## Mg5 Pd1 Sn1 in P4/mmm
DFT-HSE06 results
density of states N(E) averaged over approximately E_F ± 0.2 eV: 0.253 states/eV per atom

## Al1 Au1 in P6_3/mmc
DFT-PBEsol results
density of states N(E) averaged over approximately E_F ± 0.2 eV: 0.324 states/eV per atom
average band velocity magnitude at E_F: 11.20 10⁵ m/s
direction-averaged ω_p: 7.956 eV
bare in-plane plasma frequency ω_p,ab: 8.268 eV
Drude ħω_p (c-axis component): 7.290 eV
directionally averaged resistivity–mean free path product: 9.351 10⁻¹⁶ Ω m²

## N4 Ti4 Zr1 in I4/m, using the Hf4ZrN4 cell parameters
DFT-r2SCAN results
density of states N(E) averaged over approximately E_F ± 0.2 eV: 0.573 states/eV per atom

## GeSbAs2 in Cm
DFT-PBEsol results
density of states N(E) averaged over approximately E_F ± 0.2 eV: 0.385 states/eV per atom
average band velocity magnitude at E_F: 8.473 10⁵ m/s
direction-averaged ω_p: 6.673 eV
directionally averaged resistivity–mean free path product: 12.02 10⁻¹⁶ Ω m²

## ZnRh2Ga in Fm-3m
AM05 results
density of states N(E) averaged over approximately E_F ± 0.2 eV: 0.276 states/eV per atom
average band velocity magnitude at E_F: 7.668 10⁵ m/s

## Au2In2Sb in P-3m1, -4.5% uniaxial strain along [11-20], other dimensions held
DFT-PBEsol results
density of states N(E) averaged over approximately E_F ± 0.2 eV: 0.367 states/eV per atom
E_strained − E_unstrained: 12.29 meV per atom
uniaxial normal stress (compression negative): -4.029 GPa

## Ca2 Hf2 La4 N1 O1 in I4/mmm
TPSS results
density of states N(E) averaged over approximately E_F ± 0.2 eV: 1.238 states/eV per atom

## Ru1 Y3 Zn2 in P4/mmm
DFT-r2SCAN results
density of states N(E) averaged over approximately E_F ± 0.2 eV: 0.725 states/eV per atom
direction-averaged ω_p: 4.755 eV
bare in-plane plasma frequency ω_p,ab: 4.916 eV
Drude ħω_p (c-axis component): 4.415 eV
directionally averaged resistivity–mean free path product: 11.33 10⁻¹⁶ Ω m²
in-plane ρλ product: 10.48 10⁻¹⁶ Ω m²

## Al1 Hg1 Ir1 Ti1 in F-43m
BLYP results
density of states N(E) averaged over approximately E_F ± 0.2 eV: 0.599 states/eV per atom
average band velocity magnitude at E_F: 2.707 10⁵ m/s

## ordered ZnSe0.2Te0.8 in R-3m
MVS results
remark: doubtful
density of states N(E) averaged over approximately E_F ± 0.2 eV: 0.285 states/eV per atom

## Al2 Cu1 Hf2 Ni3 in P-4m2
optB86b-vdW results
density of states N(E) averaged over approximately E_F ± 0.2 eV: 0.619 states/eV per atom

## MoP (molybdenum monophosphide) in P-6m2, (11-20)-plane biaxial strain: +2%
HISS results
density of states N(E) averaged over approximately E_F ± 0.2 eV: 0.274 states/eV per atom
average band velocity magnitude at E_F: 8.201 10⁵ m/s
E_strained − E_unstrained: 19.62 meV per atom
average in-plane stress (tensile positive): 11.01 GPa